Formula, Space group, System, Functional, Remark, "E_bind (> 0 is attractive) for n-type limit, EF = Ec [eV]"
monoclinic HfO2, P21/c, Ta on Hf's site next to interstitial N, HSE, Ta_Hf–N_i can rearrange into a lower defect; N_i(-3) can rearrange into a lower defect; the host may rearrange around N_i(-3); N_i can rearrange into a lower defect, -0.11